First-principles data

beta-trisilicon tetranitride, Fe_Si center, charge -2, spin 2, about Cs symmetry, nucleus: Fe with 4 N at 1.95 to 1.97 Å, part of the defect and with the most spin | HSE06 (remark: transition-metal guests' couplings missed their lab check; the orbital term is left out, and may be large) | isotropic ⁵⁷Fe hyperfine coupling a -14.7 MHz | axial ⁵⁷Fe hyperfine coupling b (A∥ = a + 2b) -5.48 MHz
amorphous In-Ga-Zn oxide (In:Ga:Zn = 2:1:1), H atom (neighbours Ga at 1.59 Å (which has 3 O), In at 2.10 Å (3 O); nearest O at 2.60 and 2.65 Å) at an O vacancy holding one H (charge -1; as H on metal; the missing O was bonded to 2 In and 1 Ga; nearest metals In at 1.9 Å, Ga at 2.1 Å, In at 2.3 Å, Zn at 2.7 Å and Zn at 3.2 Å) | r2SCAN (remark: such values missed their lab check, which had only other elements; a learned potential made the glass; it may ionize in a larger cell; metals trap two of the electrons, and in HSE06 such forms are almost never as stable as charge +1) | quadrupole coupling C_Q of ²H 0.082 MHz | field-gradient asymmetry η 0.10
c-elemental silicon, N_i center, net magnetization 1 μB (q = 0), 0 μB (q = -1), metastable geometry for q = 0 | DD-r2SCAN | mass-weighted displacement ΔQ between the charge states (0/-1) 1.80 amu^½ Å | largest displacement of an atom between the charge states (0/-1) 0.33 Å
AsH3 adsorbed on Ge(100)-(2×1), with one Cl on each dimer atom, coverage 0.78 per nm², intact | HSE06-D3//r2SCAN+rVV10 (remark: not checked against measurements) | adsorption energy (negative if bound) -0.20 eV